Calculated properties

According to PBEsol+DMFT, MnAs4 (P-1) has a largest lasting moment of a d shell in the paramagnet of 0.382 μB, a largest instantaneous moment of a d shell of 1.840 μB and a mass enhancement of the quasiparticles of 1.384.
At the PBEsol+DMFT level, tetragonal Cr1 Fe2 Pd2 (I4/mmm) shows a largest lasting moment of a d shell in the paramagnet of 2.736 μB and a largest instantaneous moment of a d shell of 3.313 μB.
At the PBEsol+DMFT level, hexagonal B2 Co3 La1 (P6/mmm) shows a largest lasting moment of a d shell in the paramagnet of 0.154 μB, a largest instantaneous moment of a d shell of 1.427 μB and a mass enhancement of the quasiparticles of 1.343.
At the PBEsol+DMFT level, orthorhombic Ba1 Ca1 Mo4 O8 (Amm2) (+1.2% uniaxial strain along [001]) shows a largest lasting moment of a d shell in the paramagnet of 0.751 μB, a largest instantaneous moment of a d shell of 1.728 μB and a mass enhancement of the quasiparticles of 2.780.
At the PBEsol+DMFT level, Zr2Hf2CoIrSi4 (C222) shows a largest lasting moment of a d shell in the paramagnet of 0.532 μB, a largest instantaneous moment of a d shell of 1.494 μB and a mass enhancement of the quasiparticles of 1.289.
According to PBEsol+DMFT, rhombohedral Ga1 O2 V1 (R-3m) has a largest lasting moment of a d shell in the paramagnet of 0.960 μB, a largest instantaneous moment of a d shell of 1.866 μB and a mass enhancement of the quasiparticles of 2.419.
According to PBEsol+DMFT, tetragonal Ga2 Ru3 W1 (P4/mmm) has a largest lasting moment of a d shell in the paramagnet of 0.077 μB, a largest instantaneous moment of a d shell of 1.497 μB and a mass enhancement of the quasiparticles of 1.100.
According to PBEsol+DMFT, orthorhombic Cr1 Pt4 V1 (Pmmm) has a largest lasting moment of a d shell in the paramagnet of 2.616 μB and a largest instantaneous moment of a d shell of 3.160 μB.
At the PBEsol+DMFT level, orthorhombic Al3 Ru1 (Pmmn) shows a largest lasting moment of a d shell in the paramagnet of 0.117 μB, a largest instantaneous moment of a d shell of 1.464 μB and a mass enhancement of the quasiparticles of 1.109.
According to PBEsol+DMFT, orthorhombic Pd1 Pt1 Rh1 Sc1 (Pmmm) has a largest lasting moment of a d shell in the paramagnet of 0.158 μB, a largest instantaneous moment of a d shell of 1.198 μB and a mass enhancement of the quasiparticles of 1.128.
At the PBEsol+DMFT level, hexagonal B2 Ca1 Ru3 (P6/mmm) shows a largest lasting moment of a d shell in the paramagnet of 0.248 μB, a largest instantaneous moment of a d shell of 1.502 μB and a mass enhancement of the quasiparticles of 1.331.
At the PBEsol+DMFT level, WRh4 (I4/mmm) shows a largest lasting moment of a d shell in the paramagnet of 0.158 μB, a largest instantaneous moment of a d shell of 1.311 μB and a mass enhancement of the quasiparticles of 1.194.
At the PBEsol+DMFT level, BaSrCrTaO6 (F-43m) (at 6 GPa) (remark: not the ground state) shows a largest lasting moment of a d shell in the paramagnet of 2.875 μB and a largest instantaneous moment of a d shell of 3.031 μB.
According to PBEsol+DMFT, monoclinic Mn1 Nb1 Te4 (P2/m) (on the lattice of IrMnTe4) has a largest lasting moment of a d shell in the paramagnet of 3.403 μB and a largest instantaneous moment of a d shell of 3.573 μB.
According to PBEsol+DMFT, tetragonal Pt1 Ru2 (I4/mmm) has a largest lasting moment of a d shell in the paramagnet of 0.097 μB, a largest instantaneous moment of a d shell of 1.597 μB and a mass enhancement of the quasiparticles of 1.172.
According to PBEsol+DMFT, YZrPd2Sb2 (P-3m1) has a largest lasting moment of a d shell in the paramagnet of 0.000 μB, a largest instantaneous moment of a d shell of 0.701 μB and a mass enhancement of the quasiparticles of 1.006.
At the PBEsol+DMFT level, NbRh2Zn (Fmmm) shows a largest lasting moment of a d shell in the paramagnet of 0.039 μB, a largest instantaneous moment of a d shell of 1.702 μB and a mass enhancement of the quasiparticles of 1.108.
According to PBEsol+DMFT, tetragonal Au1 Mo1 Zr2 (P4/mmm) has a largest lasting moment of a d shell in the paramagnet of 0.087 μB, a largest instantaneous moment of a d shell of 1.703 μB and a mass enhancement of the quasiparticles of 1.037.
At the PBEsol+DMFT level, cubic Ni1 Pt1 Sc1 Sn1 (F-43m) shows a largest lasting moment of a d shell in the paramagnet of 0.115 μB, a largest instantaneous moment of a d shell of 0.953 μB and a mass enhancement of the quasiparticles of 1.233.
At the PBEsol+DMFT level, sulvanite-type Cu3VTe4 (P-43m) shows a largest lasting moment of a d shell in the paramagnet of 0.000 μB and a largest instantaneous moment of a d shell of 1.889 μB.
At the PBEsol+DMFT level, rhombohedral Al5 Ti1 (R-3c) shows a largest lasting moment of a d shell in the paramagnet of 0.339 μB, a largest instantaneous moment of a d shell of 1.698 μB and a mass enhancement of the quasiparticles of 1.195.
According to PBEsol+DMFT, B27 titanium monosilicide has a largest lasting moment of a d shell in the paramagnet of 0.034 μB, a largest instantaneous moment of a d shell of 1.639 μB and a mass enhancement of the quasiparticles of 1.139.
According to PBEsol+DMFT, hexagonal As1 N1 Ti3 (P6<sub>3</sub>/mmc) has a largest lasting moment of a d shell in the paramagnet of 0.266 μB, a largest instantaneous moment of a d shell of 1.605 μB and a mass enhancement of the quasiparticles of 1.318.
According to PBEsol+DMFT, ZnTiO3 (P-1) (-1% biaxial strain in the (001) plane) has a largest lasting moment of a d shell in the paramagnet of 0.049 μB and a largest instantaneous moment of a d shell of 1.196 μB.
At the PBEsol+DMFT level, tetragonal Fe1 O1 Pd1 Te1 (P4/nmm) (at 1.5 GPa) shows a largest lasting moment of a d shell in the paramagnet of 3.051 μB and a largest instantaneous moment of a d shell of 3.204 μB.
At the PBEsol+DMFT level, tetragonal Ag1 Fe1 Ni5 Pt1 (P4/mmm) shows a largest lasting moment of a d shell in the paramagnet of 2.641 μB and a largest instantaneous moment of a d shell of 2.830 μB.
At the PBEsol+DMFT level, CsCl-type TiCo (+6.75% shear strain between [001] and [110]) shows a largest lasting moment of a d shell in the paramagnet of 0.471 μB, a largest instantaneous moment of a d shell of 1.627 μB and a mass enhancement of the quasiparticles of 1.665.
According to PBEsol+DMFT, cubic Al1 Co1 Zn1 Zr1 (F-43m) has a largest lasting moment of a d shell in the paramagnet of 0.203 μB and a largest instantaneous moment of a d shell of 1.431 μB.
According to PBEsol+DMFT, rhombohedral Al1 O3 V1 (R-3) has a largest lasting moment of a d shell in the paramagnet of 1.923 μB and a largest instantaneous moment of a d shell of 2.146 μB.
At the PBEsol+DMFT level, tetragonal Fe2 Mn2 Ni1 (I4mm) (+0.5% uniaxial strain along [001]) shows a largest lasting moment of a d shell in the paramagnet of 3.591 μB and a largest instantaneous moment of a d shell of 3.734 μB.
According to PBEsol+DMFT, tetragonal Al1 C1 La1 Ti2 (P4/mmm) has a largest lasting moment of a d shell in the paramagnet of 0.306 μB, a largest instantaneous moment of a d shell of 1.607 μB and a mass enhancement of the quasiparticles of 1.327.
At the PBEsol+DMFT level, tetragonal vanadium nitride (VN) (I4/mmm) (on the lattice of FeN) shows a largest lasting moment of a d shell in the paramagnet of 0.303 μB, a largest instantaneous moment of a d shell of 1.739 μB and a mass enhancement of the quasiparticles of 1.451.